Simulation summary

With MACE-MPA-0 (machine-learned potential), we obtain for V5Ge [Cmmm] (at 10 GPa) (remark: without LO-TO splitting) a top zone-centre optical mode of 281 1/cm.

With r2SCAN+D3(BJ), we obtain for trigonal SnPtS<sub>4</sub> [P-3m1] (+4.5% strain applied along the [1-100] axis) a strain energy of 18.55 meV atom⁻¹ and a uniaxial stress (tension positive) of 6.395 GPa.

Calculations on orthorhombic TiRu<sub>2</sub>RhAl<sub>2</sub> [Cmmm] with r2SCAN meta-GGA yield a ΔH<sub>f</sub> of -0.93 eV/atom.

Calculations on trigonal CsScGeBr<sub>6</sub> [P312] with HISS+SOC yield a calculated bandgap of 4.29 eV.

Calculations on rhombohedral Y<sub>2</sub>LuAlO<sub>6</sub> [R-3] (cell parameters taken from La<sub>2</sub>LuAlO<sub>6</sub>) with HSE06 hybrid DFT yield a calculated bandgap of 5.70 eV.

With vdW-DF, we obtain for tetragonal FeNiZn<sub>2</sub> [P4/mmm] a magnetization M of 0.58 Bohr magnetons per atom.

Calculations on orthorhombic Mg<sub>2</sub>Pd<sub>2</sub>Al [Immm] (+0.5% strain applied along the [001] axis) with r2SCAN meta-GGA yield a DOS near E<sub>F</sub> (about ±0.2 eV) of 0.361 states/eV per atom, a strain energy of 0.081 meV atom⁻¹ and a uniaxial stress (tension positive) of 0.388 GPa.

Calculations on orthorhombic ordered In<sub>0.2</sub>Al<sub>0.8</sub>P [Imm2] (+6.75% [100]/[001] shear strain) with r2SCAN+D3(BJ) yield a relative permittivity ε<sub>r</sub> (electronic contribution, averaged over directions) of 7.803 and a n<sub>∞</sub> (orientational average) of 2.793.

With PET-MAD-S 1.6 (machine-learned potential), we obtain for tetragonal TaP [I4<sub>1</sub>md] (-1.2% strain applied along the [001] axis) a strain energy of 1.234 meV atom⁻¹ and a uniaxial stress (tension positive) of -2.176 GPa.

With r2SCAN meta-GGA, we obtain for rhombohedral BaRh<sub>2</sub>Si [R-3m] a cell volume per atom of 21.4 Å³/atom.

Calculations on tetragonal Na<sub>2</sub>CaMgAs<sub>2</sub> [P-4m2] with HSE06 hybrid DFT (remark: without LO-TO splitting) yield a top zone-centre optical mode of 275 1/cm.

With DFT (PBEsol), we obtain for monoclinic Ba<sub>2</sub>Er<sub>2</sub>O<sub>5</sub> [C2/m] ((010)-plane biaxial strain: +0.75%) a cell volume per atom of 16.8 Å³/atom.